Q: What does r2SCAN give for Ga6MgSn (space group Amm2)?
A: The width of hyperbolic range is 0.00 eV and the mean interband ε2 from 800 to 2500 nm is 106.

Q: What does r2SCAN give for BiPd4Sb3Sr2 (space group P-4m2)?
A: The width of hyperbolic range is 0.00 eV and the mean interband ε2 from 800 to 2500 nm is 37.

Task: estimate the r2SCAN result for AsNi5Sc (space group P4/mmm).
Answer: width of hyperbolic range 0.00 eV and mean interband ε2 from 800 to 2500 nm 38

Task: estimate the r2SCAN result for La3Mg4Pd4 (space group Immm).
Answer: width of hyperbolic range 0.00 eV and mean interband ε2 from 800 to 2500 nm 46

Q: What does r2SCAN give for Y2Ni5Zn5 (space group Pmmm)?
A: The width of hyperbolic range is 0.00 eV and the mean interband ε2 from 800 to 2500 nm is 34.

Task: estimate the r2SCAN result for HfMo6Ta (space group Amm2).
Answer: width of hyperbolic range 0.00 eV and mean interband ε2 from 800 to 2500 nm 43

Q: What does r2SCAN give for Ni7Sc3Si4 (space group C2/m)?
A: The width of hyperbolic range is 0.00 eV and the mean interband ε2 from 800 to 2500 nm is 40.

Q: What does r2SCAN give for BiC2O6Sr (space group C2/c)?
A: The width of hyperbolic range is 2.28 eV and the mean interband ε2 from 800 to 2500 nm is 0.05.

Q: What does r2SCAN give for Pd2Pt5Sb (space group Pbam)?
A: The width of hyperbolic range is 0.00 eV and the mean interband ε2 from 800 to 2500 nm is 65.

Task: estimate the r2SCAN result for Au4CaGa2Sc (space group R-3m).
Answer: width of hyperbolic range 0.00 eV and mean interband ε2 from 800 to 2500 nm 48

Task: estimate the r2SCAN result for Mg5SnZn2 (space group I4/mcm).
Answer: width of hyperbolic range 0.00 eV and mean interband ε2 from 800 to 2500 nm 64

Task: estimate the r2SCAN result for In5PdPtSr (space group Imm2).
Answer: width of hyperbolic range 0.00 eV and mean interband ε2 from 800 to 2500 nm 41

Q: What does r2SCAN give for Sc2AgAu4Al (space group R-3m)?
A: The width of hyperbolic range is 0.00 eV and the mean interband ε2 from 800 to 2500 nm is 48.

Task: estimate the r2SCAN result for MoNi6Zn (space group P4/mmm).
Answer: width of hyperbolic range 0.00 eV and mean interband ε2 from 800 to 2500 nm 70

Task: estimate the r2SCAN result for Cu4In7Y3 (space group C2/m).
Answer: width of hyperbolic range 0.00 eV and mean interband ε2 from 800 to 2500 nm 45

Q: What does r2SCAN give for Li3Sn2 (space group P21/m)?
A: The width of hyperbolic range is 0.25 eV and the mean interband ε2 from 800 to 2500 nm is 25.

Q: What does r2SCAN give for Ga2La2Pt (space group C2/m)?
A: The width of hyperbolic range is 0.00 eV and the mean interband ε2 from 800 to 2500 nm is 39.

Q: What does r2SCAN give for La2PtRh4Sn3 (space group P-4m2)?
A: The width of hyperbolic range is 0.00 eV and the mean interband ε2 from 800 to 2500 nm is 37.

Q: What does r2SCAN give for In5Mg6Sn (space group Cmmm)?
A: The width of hyperbolic range is 0.08 eV and the mean interband ε2 from 800 to 2500 nm is 24.

Q: What does r2SCAN give for Au2Ba4Pd (space group C2/m)?
A: The width of hyperbolic range is 0.00 eV and the mean interband ε2 from 800 to 2500 nm is 21.

Task: estimate the r2SCAN result for AgRh2Sr5 (space group I4/mcm).
Answer: width of hyperbolic range 0.00 eV and mean interband ε2 from 800 to 2500 nm 28

Task: estimate the r2SCAN result for Ag3AlBa2In4 (space group P-4m2).
Answer: width of hyperbolic range 0.00 eV and mean interband ε2 from 800 to 2500 nm 33

Q: What does r2SCAN give for LaCuGe2 (space group Cmcm)?
A: The width of hyperbolic range is 0.00 eV and the mean interband ε2 from 800 to 2500 nm is 35.

Q: What does r2SCAN give for BiS2Ti (space group R-3m)?
A: The width of hyperbolic range is 0.00 eV and the mean interband ε2 from 800 to 2500 nm is 20.

Q: What does r2SCAN give for GaMoNi (space group Imma)?
A: The width of hyperbolic range is 0.00 eV and the mean interband ε2 from 800 to 2500 nm is 44.

Q: What does r2SCAN give for Mg14SnZn (space group P-6m2)?
A: The width of hyperbolic range is 0.00 eV and the mean interband ε2 from 800 to 2500 nm is 82.

Task: estimate the r2SCAN result for Nb2W5 (space group R-3m).
Answer: width of hyperbolic range 0.00 eV and mean interband ε2 from 800 to 2500 nm 34

Q: What does r2SCAN give for Hf6NbZr (space group Amm2)?
A: The width of hyperbolic range is 0.00 eV and the mean interband ε2 from 800 to 2500 nm is 51.

Task: estimate the r2SCAN result for B2Fe4Nb (space group Cmmm).
Answer: width of hyperbolic range 0.00 eV and mean interband ε2 from 800 to 2500 nm 52

Task: estimate the r2SCAN result for ZrNi2 (space group Cmcm).
Answer: width of hyperbolic range 0.00 eV and mean interband ε2 from 800 to 2500 nm 49

Task: estimate the r2SCAN result for MgO6Pt2Rh (space group Cmmm).
Answer: width of hyperbolic range 0.94 eV and mean interband ε2 from 800 to 2500 nm 2.0

Q: What does r2SCAN give for GeP2Pd8 (space group C2/m)?
A: The width of hyperbolic range is 0.00 eV and the mean interband ε2 from 800 to 2500 nm is 29.